Computed values

v2-sregTM predicts that a (10-10) film of Sr5Mg (about 12 Å thick ({11-20} on the underlying hexagonal axes)) has an E_vac − EF of 2.64 eV.
LDA predicts that Sc2Zr2Se5S (Pm) has a DOS within ~0.4 eV of EF of 0.320 states/eV per atom.
HSE06 gives a K-on-Sr substitution (8-fold site) in Sr3Sc2O6 (I4/mmm) (1 in 9) (remark: doubtful: a hybrid seldom loses a moment, so this one has probably kept a false state from its start) a computed largest gap near EF of 4.064 eV, a computed E_LUMO − E_HOMO of 0.000 eV, a total magnetic moment per cell of 0.000 Bohr magnetons and a largest on-site spin moment of 0.000 Bohr magnetons.
LDA predicts that an Ag-on-W substitution in tungsten diphosphide (Cmc2_1) (25% Ag) (remark: doubtful: the average over energy may be far from the value at the Fermi level itself, and can even change the other way) has a DOS within ~0.4 eV of EF of 0.281 states/eV per atom.
r2SCAN+D3(BJ)-ATM predicts that a neutral vacant Ta site in a sheet of TaOI2 (32-atom cell) has a total magnetic moment per cell of 1 Bohr magnetons and a largest on-site spin moment of 0.111 Bohr magnetons.
PET-MAD-S 1.6 (machine-learned potential) predicts that BaNaSF (P4/nmm) has an atomic volume of 22.6 A^3/atom.
HSEsol gives magnesium diiodide (P3m1) an effective mass of electrons of 0.51 m₀.
PET-OMat-S (machine-learned potential) gives a neutral Te interstitial in B2 barium monotelluride (32-atom cell, Ba-rich) a ΔEf of 3.86 eV.
MS-B86bl predicts that a Sr4SnP(101) slab (P4/mmm) (13.1 Å film) has a DOS within ~0.2 eV of EF of 0.548 states/eV per atom.
SevenNet-l3i5 (machine-learned potential) predicts that a neutral Zn vacancy in Sc4Ni5Zn (P4/mmm) (40-atom cell, from the pure elements) has a ΔEf of 1.51 eV.
r²SCAN predicts that neutral Se on the Si site in ThSiSe (I4/mmm) (30-atom cell) has an average outward breathing displacement of the defect's nearest neighbours of 0.147 Å and a maximum change in position of a host atom of 0.553 Å.
MS1 gives a Sn-on-Al substitution in In5AlP4As2 (Pm) (1 in 4) (remark: doubtful: it includes the strain energy of another functional's geometry) an energy of substitution of 1.93 eV.
MS-PBEl gives Fe4Sb4Se3S (P1) (remark: doubtful) a harmonic mean of the directional hole effective masses of 0.965 m₀.
GGA-PBEsol gives a Ti2Mn3Si(10-10) slab (P6_3/mmc) (4.1 Å film) an E_vac − EF of 4.15 eV.
r²SCAN predicts that a neutral vacant Mo site in NbW4Mo (P3m1) (36-atom cell) has an average outward breathing displacement of the defect's nearest neighbours of -0.020 Å and a maximum change in position of a host atom of 0.034 Å.
HSE06 predicts that Sc3HfC2S2 (P3m1) has a DOS within ~0.4 eV of EF of 0.215 states/eV per atom.
HSE06 predicts that a Ba5Sr4Mg(110) slab (P4/mmm) (9.2 Å film) (remark: doubtful: it includes the strain energy of another functional's geometry) has a surface energy σ of 0.33 J m-2.
HSE06 predicts that Zn2InSb2 (P-3m1) has a DOS within ~0.2 eV of EF of 0.296 states/eV per atom.
HSE06 gives InGa3N4 (I-42m) an atomic volume of 12.3 A^3/atom.
HISS predicts that neutral Sb on the In site (site 1 of 4) in In4Ga2AsSb5 (P3m1) (36-atom cell) (remark: doubtful) has a total magnetic moment per cell of 0.497 Bohr magnetons and a largest on-site spin moment of 0.059 Bohr magnetons.
r²SCAN predicts that the (110) surface of TiSe (Pnma) (4.5 Å film) has a surface energy σ of 1.07 J m-2.
r²SCAN predicts that Ca2Ni2Ga3 (C2/m) has an atomic volume of 18.2 A^3/atom.
vdW-DF2 predicts that Cl substituting for N in Sc4NS (C2/m) (1 in 6) (remark: doubtful: it includes the strain energy of another functional's geometry) has an energy of substitution of 1.56 eV.
r²SCAN gives Al2Ti2GeO9 (C2/m) an E_f of -2.77 eV atom⁻¹.